Simulation summary

Compound, Space group, Functional, Theoretical band gap [eV]
InGa2NSb2, "Cm, #8", rev-vdW-DF2, 0.0